[DFT-HSE06] monoclinic hafnia, Ca substituting for Hf next to C substituting for O, charge -1, spin 1/2, on the O site with 3 Hf at a mean 2.08 Å, about C1 symmetry, nucleus: O with 1 C at 1.47 Å and 3 Hf at 2.19 to 2.23 Å, 1.47 Å from the atom with the most spin: ¹⁷O isotropic hyperfine coupling constant = -10.1 MHz, electron–nuclear dipolar coupling constant T for ¹⁷O (A∥ = A_iso + 2T) = -11.3 MHz, e²qQ/h for ¹⁷O = -7.04 MHz, electric field gradient asymmetry parameter = 0.42, spin density integrated over the atom's Voronoi cell = 0.069 electrons, s-projected spin magnetization within the atom's PAW sphere = 0.001 electrons